With r²SCAN+rVV10, we obtain for vacant S site in free-standing monolayer 2H-MoS₂ (remark: not checked against measurements) a formation energy when neutral (from α-S) of 2.96 eV, a formation energy when neutral (Mo-rich) of 1.57 eV and a formation energy when neutral (S-rich) of 2.96 eV.